Computed values

| Compound | Case | Theory | Remark | Result |
|---|---|---|---|---|
| SiO2 (amorphous, dried, strained and exposed Si, free OH: 1.4/nm²) | surface O atom (bonded to H and Si, and to Al of the adsorbate; 0.3 Å below the adsorbate-free surface's top heavy atom) beside intact adsorbed AlCl3, at a coverage of 0.69/nm² | HSE06 ΔSCF on r²SCAN+rVV10 geometries | its lab check passed, but had no case like this; one small patch, and a learned potential made the glass; the surface is metastable, as it has a lower form; at best metastable, as a reacted form is lower | O 1s core-level binding energy (CLBE, from the surface's pre-adsorption vacuum level, aligned to one measured peak) 540.42 eV; O 1s binding energy shift relative to the substrate peak 2.26 eV |
| (-111)-oriented monoclinic ZrO2 after surface hydroxylation (4.5 × 10¹⁴ OH/cm² in bridging sites) | surface O atom (bonded to 3 Zr; 1.8 Å below the surface's top heavy atom; one of 3 alike) | PBEsol ΔSCF on r²SCAN+rVV10 geometries | its lab check passed, but had no case like this | EB(O 1s) (E_vac = 0, calibrated to one experimental line) 534.52 eV; O 1s binding energy shift relative to the substrate peak -0.31 eV |
| hydroxylated wurtzite ZnO(0001), with 5.6 bridging OH per nm² | surface O atom (bonded to Zn, and to Si of the adsorbate; accepting an H bond from O; 0.7 Å above the adsorbate-free surface's top heavy atom) beside reacted SiCl4 (split into Cl3Si (on O) and Cl (on Zn)), coverage 0.92 per nm² | PBEsol ΔSCF on r²SCAN+rVV10 geometries | its lab check passed, but had no case like this; the slab has an unscreened polarization field; the slab's own field lowers the top's lines by roughly 0.2 eV against the substrate's; other products may be lower | O 1s core-level binding energy (CLBE, from the surface's pre-adsorption vacuum level, aligned to one measured peak) 534.39 eV; O 1s binding energy shift relative to the substrate peak 0.86 eV |
| bare α-Al2O3(0001) | surface O atom (bonded to H and 3 Al; 0.1 Å below the adsorbate-free surface's top heavy atom) beside reacted HCl (split into Cl (on Al) and H (on O)), coverage 0.73 per nm² | HSE06 ΔSCF on r²SCAN+rVV10 geometries | its lab check passed, but had no case like this; other products may be lower | O 1s core-level binding energy (CLBE, from the surface's pre-adsorption vacuum level, aligned to one measured peak) 537.88 eV; O 1s binding energy shift relative to the substrate peak 2.65 eV |
| amorphous InGaZnO4 with 6.9 OH per nm² | surface O atom (bonded to H and Ga, and to Hf of the adsorbate; 1.0 Å below the adsorbate-free surface's top heavy atom) beside the adsorbed product of the step O-H* + Hf(NMe2)4 → O-Hf(NMe2)3* + HNMe2, coverage 0.86 per nm² | PBEsol ΔSCF on r²SCAN+rVV10 geometries | its lab check passed, but had no case like this; one small patch, and a learned potential made the glass; the surface is metastable, as it has a lower form; the product may have lower forms | O 1s core-level binding energy (CLBE, from the surface's pre-adsorption vacuum level, aligned to one measured peak) 536.10 eV; O 1s binding energy shift relative to the substrate peak 1.46 eV |
| (2×2)-O_hcp/Ru(0001) at θ_O = 0.25 | surface O atom (bonded to Ru, and to C of the adsorbate; 1.0 Å above the adsorbate-free surface's top heavy atom) beside intact adsorbed 1,3-dimethylimidazol-2-ylidene, at a coverage of 0.99/nm² | PBEsol ΔSCF on r²SCAN+rVV10 geometries | its lab check passed, but had no case like this; a bond of the surface opens | oxygen 1s electron binding energy below the Fermi level after calibration against a single experimental peak 531.60 eV |
| film of HfO2 on SiO2-covered Si(001) | mean line of the regular O atoms inside the amorphous SiO2 on the channel's upper face in a stack | PBEsol ΔSCF on HSE06 geometries | one small model of the interface | O 1s core-electron binding energy (CEBE) from the Si VBM, anchored to one measured line 532.44 eV |
| fluorinated anatase TiO2(101), with 5.2 terminal F and 5.2 bridging F per nm² | surface O atom (bonded to 3 Ti; 2.0 Å below the surface's top heavy atom; one of 6 alike) | r²SCAN ΔSCF on r²SCAN+rVV10 geometries | its lab check passed, but had no case like this | EB(O 1s) (E_vac = 0, calibrated to one experimental line) 537.49 eV; O 1s binding energy shift relative to the substrate peak 0.15 eV; O 1s XPS shift due to initial-state effects, measured from the substrate's own peak -0.10 eV; screening component of the substrate-referenced oxygen 1s binding-energy shift 0.25 eV |